* AlInAsSb (space group No. 156): r2SCAN lowest zone-centre optic mode frequency (negative when imaginary) 46.41 cm-1
* vacancy-ordered double perovskite PtK<sub>2</sub>Br<sub>6</sub>, -1.5% biaxial strain in the (001) plane: LDA lowest zone-centre optic mode frequency (negative when imaginary) -43.26 cm-1
* CuAu-ordered Ga<sub>0.5</sub>In<sub>0.5</sub>P: PET-OMat-S (machine-learned potential) lowest zone-centre optic mode frequency (negative when imaginary) 75.15 cm-1
* TiS<sub>2</sub> (space group No. 164), +2.4% biaxial strain in the (0001) plane, other dimensions held: GFN1-xTB (tight binding) (remark: doubtful: it relaxed to a cell whose proportions differ from the given one's by over 8%) lowest zone-centre optic mode frequency (negative when imaginary) 204.7 cm-1